Calculated properties

crystal; symmetry; case; theory; remark; result
monoclinic ZrO2; P21/c; Co migration by the interstitial mechanism, path: the lowest for long-range travel within one plane, charge +3; r2SCAN meta-GGA; "a change of spin could lower the barrier; a rival form or path lies close; the supercell may bias an open shell's anisotropy; a doubtful electronic state; not checked against measurements"; "energy barrier to migration with the cell volume changed hydrostatically by -1.5% 3.474 eV; energy barrier to migration with the cell volume changed hydrostatically by +1.5% 2.890 eV; migration energy at -2% biaxial strain in the (001) plane 3.070 eV; migration energy at +2% biaxial strain in the (001) plane 3.231 eV; E_m under [100] uniaxial stress at -1% strain 3.259 eV; E_m under [100] uniaxial stress at +1% strain 3.111 eV"
MgO; Fm-3m; Sc migration by the vacancy mechanism, path: the lowest for long-range travel, on Mg's site, paired with a vacancy of Mg, charge -1; r2SCAN meta-GGA; "a rival form or path lies close; not checked against measurements"; "energy barrier to migration with the cell volume changed hydrostatically by -1.5% 3.052 eV; energy barrier to migration with the cell volume changed hydrostatically by +1.5% 2.931 eV; E_m at -2% biaxial (001) in-plane strain, most favourable orientation 2.950 eV; E_m at +2% biaxial (001) in-plane strain, most favourable orientation 2.688 eV; E_m under [110] uniaxial stress at -1% strain (most favourable orientation) 2.955 eV; E_m under [110] uniaxial stress at +1% strain (most favourable orientation) 2.798 eV"
cuprite Cu₂O; -; diffusion of interstitial nitrogen, path: the lowest for long-range travel, charge +1; r2SCAN meta-GGA; "a rival form or path lies close; the supercell may bias an open shell's anisotropy; not checked against measurements"; "energy barrier to migration with the cell volume changed hydrostatically by -1.5% 0.925 eV; energy barrier to migration with the cell volume changed hydrostatically by +1.5% 1.028 eV; E_m at -2% biaxial (001) in-plane strain, most favourable orientation 0.987 eV; E_m at +2% biaxial (001) in-plane strain, most favourable orientation 1.006 eV; E_m under [110] uniaxial stress at -1% strain (most favourable orientation) 0.948 eV; E_m under [110] uniaxial stress at +1% strain (most favourable orientation) 0.964 eV"
anatase (O₂Ti); -; diffusion of interstitial helium, path: the lowest for long-range travel, charge 0; r2SCAN meta-GGA; not checked against measurements; "energy barrier to migration with the cell volume changed hydrostatically by -1.5% 0.225 eV; energy barrier to migration with the cell volume changed hydrostatically by +1.5% 0.176 eV; migration energy at -2% biaxial strain in the (001) plane 0.184 eV; migration energy at +2% biaxial strain in the (001) plane 0.273 eV; E_m under [100] uniaxial stress at -1% strain (most favourable orientation) 0.196 eV; E_m under [100] uniaxial stress at +1% strain (most favourable orientation) 0.214 eV"
zincblende GaP; -; diffusion of interstitial arsenic, path: the lowest for long-range travel, charge +1; r2SCAN meta-GGA; "a rival form or path lies close; not checked against measurements"; "energy barrier to migration with the cell volume changed hydrostatically by -1.5% 0.861 eV; energy barrier to migration with the cell volume changed hydrostatically by +1.5% 0.885 eV; E_m at +2% biaxial (001) in-plane strain, most favourable orientation 1.006 eV; E_m under [110] uniaxial stress at +1% strain (most favourable orientation) 0.866 eV"
wurtzite BeO; P63mc; N migration by the interstitial mechanism, path: the lowest for long-range travel, charge -3; r2SCAN meta-GGA; not checked against measurements; "energy barrier to migration with the cell volume changed hydrostatically by -1.5% 2.993 eV; energy barrier to migration with the cell volume changed hydrostatically by +1.5% 2.836 eV; migration energy at +2% biaxial strain in the (001) plane 2.878 eV; E_m under [100] uniaxial stress at -1% strain (most favourable orientation) 2.900 eV; E_m under [100] uniaxial stress at +1% strain (most favourable orientation) 2.920 eV"
ZB InP; -; diffusion of interstitial beryllium, path: the lowest for long-range travel, charge +2; r2SCAN meta-GGA; "a rival form or path lies close; this method missed its lab check"; "energy barrier to migration with the cell volume changed hydrostatically by -1.5% 1.046 eV; energy barrier to migration with the cell volume changed hydrostatically by +1.5% 1.068 eV; E_m at -2% biaxial (001) in-plane strain, most favourable orientation 1.023 eV; E_m at +2% biaxial (001) in-plane strain, most favourable orientation 1.055 eV; E_m under [110] uniaxial stress at -1% strain (most favourable orientation) 1.038 eV; E_m under [110] uniaxial stress at +1% strain (most favourable orientation) 1.048 eV"